DFT results

[r2SCAN+rVV10] tetragonal CuInS2(110) on tetragonal Si3Ge(112) [diamond structure (110)]: work of separation = 2.07 J/m², shortest distance across = 2.23 Å, interface dipole = -0.18 eV
[r2SCAN+rVV10] hexagonal MoP(10-10) on orthorhombic Rb2P3(111): shortest distance across = 2.70 Å, interface dipole = 2.91 eV
[r2SCAN+rVV10 with HSE06 band edges] D0a Cu3Al(001)/tetragonal CaMoO4(101) (remark: this method failed a lab check: a barrier's change between two metals on one substrate): electron barrier = 0.64 eV, hole barrier = 4.18 eV
[r2SCAN+rVV10 with HSE06 band edges] R-3m NaTlO2(10-14) on F-43m BP(110): valence offset (film less substrate) = -1.07 eV, conduction offset (film less substrate) = -1.19 eV
[HSE] Si(110)/NiSi2(110) heterointerface with Ge atoms occupying Si sites, 1.59×10¹⁴ cm⁻² (remark: an idealized interface; the same calculation in r2SCAN failed its lab check): segregation energy (from the interior of Si) = -0.02 eV, segregation energy (from the interior of NiSi2) = -0.38 eV, partition energy (inside NiSi2 less inside Si) = 0.37 eV, shift of the electron barrier (doped less clean) = 0.00 eV
[a dielectric-dependent hybrid + SOC] junction between LaGaO3 and KNbO3 (substrate: KNbO3(001)) (remark: this method failed a lab check: barrier for electrons): electron barrier from the first layer into the second = -2.402 eV
[r2SCAN+rVV10] Pm-3m TiRu(100) on P21/c La2SiO5(010): shortest distance across = 1.92 Å, interface dipole = 2.29 eV
[r2SCAN with hybrid band edges] a-Al0.5In0.5O1.29N0.14 in contact with GaN (remark: a learned potential made the glass; this method failed a lab check: barrier for electrons): electron barrier = -0.478 eV
[r2SCAN with HSE06 band edges] CaSi/6H-SiC(000-1) interface (remark: this method failed its lab check): electron barrier = 2.12 eV, hole barrier = 0.79 eV
[HSE] (001)-oriented TiSi contact on (111)-oriented silicon, with carbon substituted for silicon at the interface, 1.95×10¹⁴ cm⁻² (remark: another sort of site lies lower; a lone dopant may differ; an idealized interface; the same calculation in r2SCAN failed its lab check): shift of the electron barrier (doped less clean) = 0.00 eV
[r²SCAN] NbCr2/Si(100) interface: interface energy = 0.65 J/m²
[r2SCAN with hybrid band edges] a-Be0.8La0.2O1.1 in contact with GaN (remark: a learned potential made the glass; this method failed a lab check: barrier for electrons): electron barrier = 2.458 eV
[r2SCAN+rVV10] P4/nmm CaHBr(001) on Fm-3m MgO(100): work of separation = 0.26 J/m², shortest distance across = 3.22 Å, interface dipole = -0.13 eV
[HSE06 + SOC] junction between ZnS1−xSex (x = 0.9375) and AlAs (substrate: Ge(110)): hole barrier from the first layer into the second = -0.541 eV, theoretical first layer's gap = 2.328 eV, theoretical second layer's gap = 1.967 eV
[HSE] cubic AlAs(111)B with a cubic AlP(111)A overlayer, coincidence cell 4 (remark: not checked against measurements): valence offset (film less substrate) = -0.71 eV, conduction offset (film less substrate) = -0.43 eV
[r2SCAN+rVV10] α-MoB-type WB(110) covered by La(111): work of separation = 3.12 J/m², work of adhesion (at most twice the metal's surface energy) = 1.70 J/m², contact angle = 0 degrees, spacing = 2.26 Å